## PbF3 (R-3)
PBE results
net spin moment: 0.0 μB per atom

## GdMnAu2 (Fm-3m)
r2SCAN results
net spin moment: 0.7 μB per atom

## cubic rubidium manganese fluoride
r2SCAN results
net spin moment: 0.0 μB per atom

## Li2Cr3S6 (C2/m)
PBE results
calculated band gap: 0.0 eV

## Na2(ClO4)2·H2O (C2/c)
r²SCAN+rVV10 results
atomic volume: 12 Å³/atom

## CsRbSe (P4/nmm)
PBEsol results
formation enthalpy: -1.1 eV per atom

## YHSe (P63/mmc)
PBE results
mass density: 5.57 g/cm^3
formation energy with respect to competing phases: 31 meV atom⁻¹
cohesive energy: 4.45 eV per atom

## Cs2Zn3Te4 (Ibam)
PBE results
calculated smallest direct gap: 1.84 eV

## Mg5CdS6 (P-3m1)
r²SCANh results
calculated band gap: 3.1 eV

## PtTl2 (I4/mcm)
the RPA on formation and cohesion (on PBEsol's orbitals) results
RPA formation energy: -0.09 eV per atom

## Bi3O4Br (P4/mmm)
HSE06 results
calculated band gap: 2.0 eV

## CsIO4 (I41/a)
r²SCAN+rVV10 results
mass density: 4.31 g/cm^3
formation energy with respect to competing phases: 118 meV atom⁻¹
cohesive energy: 3.07 eV per atom
experimental value: CsIO4 (Pnma): density = 4.259 g/cm³ (288 K)

## Sr2GaTcO6 (P4/mmm)
r2SCAN results
net spin moment: 0.2 μB per atom

## Ra3In2O5Cl2 (I4/mmm)
HSE06 results
calculated band gap: 2.6 eV

## Be2ZnAs2 (P-3m1)
r2SCAN results
formation enthalpy: -0.1 eV per atom

## L12 Mn3Ge (Pm-3m)
LDA results
E(lowest collinear) − E(noncollinear): 43.5 meV per magnetic atom
noncollinear stabilization energy with the crystal structure held fixed: 43.5 meV per magnetic atom
noncoplanar energy gain ΔE vs. the lowest collinear or coplanar spin arrangement: 0.0 meV per magnetic atom
energy gain ΔE of the lowest spin order identified, collinear or noncollinear, vs. the candidate's own order: 54.3 meV per magnetic atom
stabilization energy of the lowest collinear or noncollinear state relative to the ferromagnet: 121 meV per magnetic atom

## CoFeO2(OH)2 (Fdd2)
r²SCAN+U results
mass density: 4.64 g/cm^3

## NaCu2Sb2 (I4/mmm)
r²SCAN+rVV10 results
atomic volume: 21 Å³/atom

## BaBi4Te4Se3 (P-3m1)
optB86b-vdW results
atomic volume: 33 Å³/atom

## YFeNi (Imma)
r2SCAN results
atomic volume: 16 Å³/atom

## CsKMn3S4 (C2/m)
r2SCAN results
net spin moment: 0.0 μB per atom

## Os4PbB4 (P42/n)
PBE results
calculated band gap: 0.0 eV

## Li3Sc3Pt2Sn3 (Imm2)
r2SCAN results
net spin moment: 0.0 μB per atom

## (P4S4)(NH3)2 (P1)
r²SCAN+rVV10 results
mass density: 1.82 g/cm^3
formation energy with respect to competing phases: 58 meV atom⁻¹
cohesive energy: 3.37 eV per atom